With r2SCAN, we obtain for the Si(Hf)-Al(Hf) associate in HfO2 (Pca2_1) (charge -1, C1 symmetry, atom: the defect's Si, with 4 O as neighbours) an Einstein frequency along the stiffest axis (all other atoms fixed) of 652 cm⁻¹, a ν̃_E (intermediate-stiffness axis, all other atoms fixed) of 623 cm⁻¹ and an Einstein-oscillator wavenumber ν̃_E for one atom vibrating along its axis of smallest force constant in an otherwise rigid lattice of 546 cm⁻¹. With r2SCAN, we obtain for N on O's site next to N on O's site in cubic Y2O3 (Ia-3) (charge +3, C1 symmetry, atom: the other of the defect's two N, with 1 N and 3 Y as neighbours) an Einstein frequency along the stiffest axis (all other atoms fixed) of 1338 cm⁻¹, a ν̃_E (intermediate-stiffness axis, all other atoms fixed) of 362 cm⁻¹ and an Einstein-oscillator wavenumber ν̃_E for one atom vibrating along its axis of smallest force constant in an otherwise rigid lattice of 168 cm⁻¹. With PBEsol at r²SCAN's lattice, we obtain for the S(C)-B(C) associate in 4H-SiC (P6_3mc) (4H polytype, charge +1, Cs symmetry, atom: the defect's B, with 4 Si as neighbours) an Einstein frequency along the stiffest axis (all other atoms fixed) of 846 cm⁻¹. Calculations on Be on In's site next to Si on In's site in zinc-blende InP (F-43m) (charge 0, Cs symmetry, atom: the defect's Be, with 4 P as neighbours) with r2SCAN (remark: further local modes may be missing; the cell may be too small) yield an Einstein frequency along the stiffest axis (all other atoms fixed) of 443 cm⁻¹, a ν̃_E (intermediate-stiffness axis, all other atoms fixed) of 410 cm⁻¹ and an Einstein-oscillator wavenumber ν̃_E for one atom vibrating along its axis of smallest force constant in an otherwise rigid lattice of 328 cm⁻¹.